PbCd4Se5 [Imm2] by GGA-PBE → hole effective mass mh* harmonically averaged over directions 2.081 m0
Cs5AgS3 [P-62m] by PBEsol+D3 → hole effective mass mh* harmonically averaged over directions 1.759 m0
monoclinic MnZnCl₄ [C2/m] by rVV10 → hole effective mass mh* harmonically averaged over directions 1.550 m0, Hill-averaged shear modulus GH 12.16 GPa, E_VRH 31.76 GPa, highest spin magnetic moment among all atomic sites 4.351 μB
tetragonal Y₅Sc₃In₄N₁₂ [I4̄m2] by r²SCAN → hole effective mass mh* harmonically averaged over directions 0.367 m0, formation energy referenced to the P4/mmm phases of Sc₂InN₃ and Y₂InN₃ 28.69 meV atom⁻¹
monoclinic InGa₂Al₃P₆ [Cm] by PW91 → hole effective mass mh* harmonically averaged over directions 0.284 m0
rhombohedral CdZn₃S₃Se [R3m] by WC → hole effective mass mh* harmonically averaged over directions 0.349 m0
MoW2S6 [Cm] by SCAN → hole effective mass mh* harmonically averaged over directions 0.803 m0
CdI2-type MgI₂ [P3̄m1], atomically thin sheet, 2L by r2SCAN+D3(BJ) → hole effective mass mh* harmonically averaged over directions 0.709 m0